Computed values

aqueous conversion of [Mo(C4H3O6)(OH)(H2O)2] (octahedral, triplet, ligand bound by 1 alcohol O and 2 carboxyl O, protonated at alcohol O) to [MoO(C4H4O6)(H2O)3] (octahedral, singlet, ligand bound by 1 alcohol O and 1 carboxyl O, protonated at alcohol O and carboxyl O), balanced by liquid water; ligand, in any protonation state: L-tartrate by r2SCAN-D4/SMD//B3LYP-D4 with no outer waters (remark: not checked against measurements) → standard free energy change ΔG° at 25 °C 48.4 kJ/mol
aqueous conversion of [Ti(SO4)(H2O)5]⁺ (octahedral, doublet, ligand bound by 1 sulfuryl O) to [Ti(HSO4)(OH)(H2O)4]⁺ (octahedral, doublet, ligand bound by 1 sulfuryl O, protonated at sulfuryl O), balanced by liquid water; ligand, in any protonation state: sulfate by ωB97M-V/SMD//B3LYP-D4 with no outer waters (remark: not checked against measurements) → standard free energy change ΔG° at 25 °C 14.6 kJ/mol
aqueous conversion of [NbO(H2PO4)2(OH)(H2O)2] (distorted octahedral, singlet, ligand bound by 2 phosphoryl O, protonated at phosphoryl O ×4) to [NbO(H2PO4)(H3PO4)(OH)2(H2O)] (octahedral, singlet, ligand bound by 2 phosphoryl O, protonated at phosphoryl O ×5), balanced by liquid water; ligand, in any protonation state: phosphate by r2SCAN-D4/SMD//B3LYP-D4 with no outer waters (remark: not checked against measurements) → standard free energy change ΔG° at 25 °C 1.3 kJ/mol
aqueous conversion of [TiO(C2H4O2)2(H2O)3]²⁺ (octahedral, singlet, ligand bound by 2 carboxyl O, protonated at carboxyl O ×2) to [TiO(C2H4O2)2(H2O)4]²⁺ (pentagonal bipyramidal, singlet, ligand bound by 2 carboxyl O, protonated at carboxyl O ×2), balanced by liquid water; ligand, in any protonation state: acetate by ωB97M-V/SMD//B3LYP-D4 with 12 explicit outer waters and a learned potential's vibrations (remark: not checked against measurements; unsure by about 10 kJ/mol) → standard free energy change ΔG° at 25 °C 24.0 kJ/mol
aqueous conversion of [Y(C2O4)(OH)(H2O)5] (dodecahedral, singlet, ligand bound by 2 carboxyl O) to [Y(C2O4)(OH)(H2O)3] (trigonal prismatic, singlet, ligand bound by 2 carboxyl O), balanced by liquid water; ligand, in any protonation state: oxalate by r2SCAN-D4/SMD//B3LYP-D4 with no outer waters (remark: not checked against measurements) → standard free energy change ΔG° at 25 °C 10.2 kJ/mol
aqueous conversion of [Hf(C9H6NO)(OH)3(H2O)] (distorted octahedral, singlet, ligand bound by 1 phenolic O and 1 ring N) to [Hf(C9H6NO)(OH)3(H2O)2] (octahedral, singlet, ligand bound by 1 phenolic O), balanced by liquid water; ligand, in any protonation state: 8-hydroxyquinolinate by PBE0-D3(BJ)/SMD//B3LYP-D4 with no outer waters (remark: not checked against measurements) → standard free energy change ΔG° at 25 °C 17.6 kJ/mol
aqueous conversion of [Sc(HSO4)(H2O)6]²⁺ (capped trigonal prismatic, singlet, ligand bound by 1 sulfuryl O, protonated at sulfuryl O) to [Sc(HSO4)(H2O)7]²⁺ (dodecahedral, singlet, ligand bound by 1 sulfuryl O, protonated at sulfuryl O), balanced by liquid water; ligand, in any protonation state: sulfate by ωB97M-V/SMD//B3LYP-D4 with 12 explicit outer waters and a learned potential's vibrations (remark: not checked against measurements; unsure by about 10 kJ/mol) → standard free energy change ΔG° at 25 °C 8.0 kJ/mol
the aqueous conversion of [La(C6H4O2)(OH)(H2O)4] (distorted pentagonal bipyramidal, singlet, ligand bound by 2 phenolic O) to [La(C6H4O2)(OH)(H2O)3] (trigonal prismatic, singlet, ligand bound by 2 phenolic O), balanced by liquid water; ligand, in any protonation state: catecholate by r2SCAN-D4/SMD//B3LYP-D4 with no outer waters (remark: not checked against measurements) → standard free energy change ΔG° at 25 °C -8.0 kJ/mol
the aqueous conversion of [Sn(C3H4N2)2(H2O)3]²⁺ (roughly square pyramidal, singlet, ligand bound by 2 ring N, protonated at ring N ×2) to [Sn(C3H4N2)2(H2O)2]²⁺ (seesaw, singlet, ligand bound by 2 ring N, protonated at ring N ×2), balanced by liquid water; ligand, in any protonation state: pyrazole by r2SCAN-D4/SMD//B3LYP-D4 with no outer waters (remark: not checked against measurements) → standard free energy change ΔG° at 25 °C -4.7 kJ/mol
aqueous conversion of [Co(C7H6N2)(OH)(H2O)3]⁺ (trigonal bipyramidal, quartet, ligand bound by 1 ring N, protonated at ring N) to [Co(C7H5N2)(H2O)5]⁺ (octahedral, quartet, ligand bound by 1 ring N), balanced by liquid water; ligand, in any protonation state: benzimidazole by ωB97M-V/SMD//B3LYP-D4 with 12 explicit outer waters and a learned potential's vibrations (remark: not checked against measurements; unsure by about 10 kJ/mol) → standard free energy change ΔG° at 25 °C 2.0 kJ/mol
the aqueous conversion of [WO2(C6H5O)(OH)2]⁻ (trigonal bipyramidal, singlet, ligand bound by 1 phenolic O) to [WO3(C6H5O)]⁻ (tetrahedral, singlet, ligand bound by 1 phenolic O), balanced by liquid water; ligand, in any protonation state: phenolate by ωB97M-V/SMD//B3LYP-D4 with no outer waters (remark: not checked against measurements) → standard free energy change ΔG° at 25 °C -4.6 kJ/mol
aqueous conversion of [Ti(C6H4O2)2(OH)(H2O)]⁻ (distorted octahedral, singlet, ligand bound by 4 phenolic O) to [Ti(C6H4O2)(C6H5O2)(OH)2(H2O)]⁻ (octahedral, singlet, ligand bound by 3 phenolic O, protonated at phenolic O), balanced by liquid water; ligand, in any protonation state: catecholate by PBE0-D3(BJ)/SMD//B3LYP-D4 with no outer waters (remark: not checked against measurements) → standard free energy change ΔG° at 25 °C 13.3 kJ/mol
aqueous conversion of [Cu(C4H2O4)(H2O)3]⁻ (tetrahedral, singlet, ligand bound by 1 carboxyl O) to [Cu(C4H2O4)(H2O)]⁻ (T-shaped, singlet, ligand bound by 2 carboxyl O), balanced by liquid water; ligand, in any protonation state: maleate by ωB97M-V/SMD//B3LYP-D4 with 12 explicit outer waters and a learned potential's vibrations (remark: not checked against measurements; unsure by about 10 kJ/mol) → standard free energy change ΔG° at 25 °C 20.0 kJ/mol
aqueous conversion of [Zr(C8H4O4)(OH)2(H2O)3] (capped octahedral, singlet, ligand bound by 2 carboxyl O) to [Zr(C8H4O4)(OH)2(H2O)2] (octahedral, singlet, ligand bound by 2 carboxyl O), balanced by liquid water; ligand, in any protonation state: phthalate by LC-ωPBE-D3(BJ)/SMD//B3LYP-D4 with no outer waters (remark: not checked against measurements) → standard free energy change ΔG° at 25 °C -15.6 kJ/mol
aqueous conversion of [WCl(OH)4(H2O)]⁻ (octahedral, triplet) to [WOCl(OH)2(H2O)]⁻ (trigonal bipyramidal, singlet), H₂O(l) used to balance the equation by LC-ωPBE-D3(BJ)/SMD//B3LYP-D4 with no outer waters (remark: not checked against measurements) → standard free energy change ΔG° at 25 °C 57.0 kJ/mol
aqueous conversion of [RuO3(C2H5NO2)(H2O)] (trigonal bipyramidal, triplet, ligand bound by 1 amine N, protonated at carboxyl O) to [RuO2(C2H4NO2)(OH)(H2O)] (octahedral, singlet, ligand bound by 1 amine N and 1 carboxyl O), balanced by liquid water; ligand, in any protonation state: glycinate by PBE0-D3(BJ)/SMD//B3LYP-D4 with no outer waters (remark: not checked against measurements) → standard free energy change ΔG° at 25 °C 21.6 kJ/mol